DFT results

Ta5Mn4Ni (P4/mmm) was studied in DFT-LDA, where its density of states within about 0.2 eV of the Fermi energy equals 0.604 states/eV per atom.
Within r2SCAN meta-GGA, Pb2SnSiAs4 (I-42m) is found to have a density of states within about 0.2 eV of the Fermi energy of 0.340 states/eV per atom.
Within revTPSS, WMoO6 (P4/mmm) is found to have a density of states within about 0.2 eV of the Fermi energy of 0.177 states/eV per atom.
Within r2SCAN+SOC, Ti3HfCN3 (P4/mmm) (+1.5% [110] uniaxial strain) is found to have a density of states within about 0.2 eV of the Fermi energy of 0.384 states/eV per atom.